Crystal & Space group & Case & Method & Surface energy [J/m2] & experiment \\
\hline
ordered ZnTe$_{0.0625}$S$_{0.9375}$(110) surface & No. 217 & another cut & r2SCAN & 0.88 & - \\
LaRhIn2 & Cmcm & (021) surface & r2SCAN+rVV10 & 1.14 & - \\
magnesium oxide (MgO) & No. 225 & (100) surface & r2SCAN & 1.09 & surface energy = 1.15 J/m² (NaCl type, (100) face) \\
Li-Sn compound LiSn$_3$ & No. 139 & (100) surface & r2SCAN+rVV10 & 0.50 & - \\
rhombohedral MoB$_2$(10$\bar{1}$7) surface & - & - & r2SCAN+rVV10 & 3.22 & - \\
Li-Sc-Os compound LiSc$_2$Os & No. 225 & (111) surface & r2SCAN & 1.34 & - \\
niobium silicide (NbSi$_{31}$) & No. 217 & (411) surface & r2SCAN & 1.36 & - \\
molybdenum osmium boride (Mo$_2$OsB$_2$) & No. 58 & (100) surface & r2SCAN+rVV10 & 3.63 & - \\